Simulation summary

[r2SCAN + a Boltzmann size-effect model] Cu2YSi2 (I4/mmm, #139), (111) single crystal, in-plane transport perpendicular to [1-10], fully diffuse surface scattering (p = 0) (remark: not checked against measurements; its bulk resistivity comes from a calculation that missed its lab check): square-wire resistivity at 295 K and 5 nm linewidth = 36.6 micro-ohm cm, square-wire resistivity at 295 K and 10 nm linewidth = 23.1 micro-ohm cm, square-wire resistivity at 295 K and 20 nm linewidth = 16.3 micro-ohm cm
[r2SCAN-D4//ωB97X-D3(BJ)] reaction of IrF6 with HI to form IrF5I and HF in the gas phase (remark: the same calculation in ωB97M-V missed its lab check on transition metals' reaction enthalpies; strong spin-orbit coupling is left out): molar reaction enthalpy ΔrH at T = 298 K = -64.0 kJ/mol
[r2SCAN+rVV10] NH2/NH-terminated amorphous Si3N4 (4.3 NH2/nm², 4.3 NH/nm²), MoO2Cl2 adsorbed on a full inhibitor layer of butanoic acid (bound by nPrCOOH + NH2* → C4H7O2* + NH3; 4.3 per nm²), in-plane cell area 1.16 nm² (remark: one patch of a glass that a learned potential made; the slab has a lower form): d_min(Mo_molecule–N_surface) = 2.22 Å, vertical distance of the precursor's Mo above the undisturbed layer's highest heavy atom = -3.1 Å, Bader charge of the adsorbate = -0.21 e
[r²SCAN] amorphous In-Zn oxide (In:Zn = 1:3), O atom (bonded to 4 Zn at 1.91 to 2.00 Å), defect-free, quenched sample 1 (remark: such values missed their lab check; a learned potential made the glass): ¹⁷O quadrupolar coupling constant C_Q = 1.88 MHz, asymmetry ηQ of the quadrupole coupling tensor = 0.33